Crystal	System	Method	Remark	C 1s BE shift (reference: C attached to C and 2 F in C₂F₄ vapor) [eV]
(101)-oriented α-cristobalite SiO₂ with a single-silanol surface concentration of 4.9 × 10¹⁴ cm⁻²	C atom (in C2F4; bonded to 2 F and C, and to O of the surface) of reacted C2F4 (turned into C2HF4O (with OH from the slab, on Si)), coverage 0.61 per nm²	HSE06 ΔSCF on r2SCAN+rVV10 geometries	not checked against measurements; other products may be lower	0.72